DFT results

Y3Sc2InN6 [P3m1] was studied in PET-OMat-S (machine-learned potential), where its minimum optical phonon frequency ω_min at the Γ point (imaginary modes negative) equals 72.45 1/cm.
Within r2SCAN meta-GGA, SnO [P2₁3, No. 198] is found to have a minimum optical phonon frequency ω_min at the Γ point (imaginary modes negative) of 85.63 1/cm, a direction-averaged lattice contribution to the thermal conductivity at 300 K of 6.846 W/mK and an average lattice thermal conductivity of the isotopically pure crystal at 300 K of 6.997 W/mK.